First-principles data

Formula & Space group & System & Functional & Remark & Highest spin magnetic moment among all atomic sites [μ_B] \\
\hline
protactinium(IV) chloride (PaCl4) & I41/amd & (001) surface, 7.5 Å thick film & HISS & - & 0.914 \\
VSnPtS6 & Cm & two-dimensional structure, 2L & r²SCAN+D3(BJ) & - & 1.207 \\
KGeVCl6 & P312 & - & WC & - & 1.922 \\
TeSO4 & Cc & Li_i^0, simulation box of 24 atoms & r²SCAN & doubtful: the result may have an error that comes from the set-up or the analysis & 0.212 \\